{"formula": "Ti₂N", "sg": "P4₂/mnm", "case": "Br bound to the Ti vacancy, Br next to 4 N and 5 Ti, including the vacancy's formation, Br taken from HBr with release of H2, removed Ti referred to the pure element", "xc": "r2SCAN meta-GGA", "remark": "not checked against measurements", "solution energy without ZPE correction [eV]": 4.72, "dissolution energy including zero-point vibrational energy [eV]": 4.73}
{"formula": "amorphous oxide with a metal composition of In:Ga:Zn = 1:4:1", "case": "Ga atom (bonded to 4 O at 1.84 to 1.93 Å), defect-free, quenched sample 4", "xc": "r2SCAN meta-GGA", "remark": "such values missed their lab check; a learned potential made the glass; the sign means little, as η is near 1", "⁷¹Ga quadrupolar coupling constant C_Q [MHz]": 16.4, "ηQ": 0.99}